DFT results

Q: What does revTPSS give for trigonal SnSiC in P-3m1, trigonal (uniaxially strained by +1.5% along [1-100])?
A: The density of states within about 0.2 eV of the Fermi level is 0.138 states/eV per atom.

Q: What does optPBE-vdW give for tetragonal CuAl in P42/mmc, tetragonal (remark: doubtful)?
A: The density of states within about 0.2 eV of the Fermi level is 0.283 states/eV per atom.

Task: estimate the SCAN+rVV10 result for hexagonal Y3PtZn3Si2 in P-62m, hexagonal.
Answer: density of states within about 0.2 eV of the Fermi level 0.389 states/eV per atom

Task: estimate the DFT (LDA) result for YNiGa in P-6m2.
Answer: density of states within about 0.2 eV of the Fermi level 0.782 states/eV per atom and mean Fermi velocity 4.439 10⁵ m/s

Task: estimate the rVV10 result for Hf2SiPTe2 in P-4m2.
Answer: density of states within about 0.2 eV of the Fermi level 0.233 states/eV per atom, shear modulus (Hill average) 31.89 GPa, Young's modulus (Hill average) 78.83 GPa, elastic constant C11 154.2 GPa, elastic constant C12 27.55 GPa and elastic constant C13 22.36 GPa

Q: What does TM give for CuAg in Fd-3m (on the lattice of PdAg) (remark: doubtful)?
A: The density of states within about 0.2 eV of the Fermi level is 0.332 states/eV per atom.

Task: estimate the DFT-HSE06 result for monoclinic tungsten diarsenide in C2/m, monoclinic (ε_biax = +1% in the (001) plane).
Answer: density of states within about 0.2 eV of the Fermi level 0.242 states/eV per atom, energy relative to the unstrained cell 3.380 meV/atom and mean in-plane stress, positive in tension 3.135 GPa

Task: estimate the DFT-PBEsol result for tetragonal TaNi2Si2 in I4/mmm, tetragonal.
Answer: density of states within about 0.2 eV of the Fermi level 0.489 states/eV per atom, shear modulus (Hill average) 83.75 GPa, Young's modulus (Hill average) 222.7 GPa, elastic constant C11 283.9 GPa, elastic constant C12 186.2 GPa and elastic constant C13 171.9 GPa

Q: What does AM05 give for trigonal ordered Sn0.125Ge0.125Si0.75 in P3m1, trigonal?
A: The density of states within about 0.2 eV of the Fermi level is 0.083 states/eV per atom.

Q: What does DFT-HSE06 give for orthorhombic Zn2SbTe in Amm2, orthorhombic?
A: The density of states within about 0.2 eV of the Fermi level is 0.268 states/eV per atom and the mean Fermi velocity is 9.675 10⁵ m/s.

Q: What does SG4 give for monoclinic Cu2CdGeSeTe3 in Cm, monoclinic (ε_biax = -0.75% in the (001) plane)?
A: The density of states within about 0.2 eV of the Fermi level is 0.049 states/eV per atom, the energy relative to the unstrained cell is 0.601 meV/atom and the mean in-plane stress, positive in tension is -0.448 GPa.

Q: What does optB88-vdW give for tetragonal Sc3TiRh2 in P4mm, tetragonal?
A: The density of states within about 0.2 eV of the Fermi level is 1.401 states/eV per atom.

Task: estimate the r2SCAN+SOC result for ZnZr2Sn in I4/mmm (on the lattice of MgZr2Sn).
Answer: density of states within about 0.2 eV of the Fermi level 0.580 states/eV per atom and mean Fermi velocity 4.860 10⁵ m/s

Q: What does vdW-DF2 give for tetragonal RuCuGa2 in P4/mmm, tetragonal?
A: The density of states within about 0.2 eV of the Fermi level is 0.495 states/eV per atom.

Q: What does DFT-HSE06 give for tetragonal RhPt2Sn in P4/mmm, tetragonal (uniaxially strained by +1.2% along [110])?
A: The density of states within about 0.2 eV of the Fermi level is 0.496 states/eV per atom, the mean Fermi velocity is 3.525 10⁵ m/s, the energy relative to the unstrained cell is 1.671 meV/atom and the uniaxial stress, positive in tension is 2.943 GPa.

Q: What does r2SCAN+SOC give for ZrMoSeTe3 in P3m1?
A: The density of states within about 0.2 eV of the Fermi level is 0.259 states/eV per atom.